compound	case	functional	remark	ω$_{max}$(Γ) [cm^-1]
Hf$_{2}$SSe$_{3}$	two-dimensional crystal	CHGNet 0.3.0 (machine-learned potential)	without LO-TO splitting	257